Calculated properties

We ran WC on TiNb₃Pd₈ in Immm, no. 71 (remark: doubtful: it includes the strain energy of another functional's geometry) and found that its mixing energy relative to NbPd₂ and TiPd₂ in the I4/mmm structure is -7.129 meV atom⁻¹.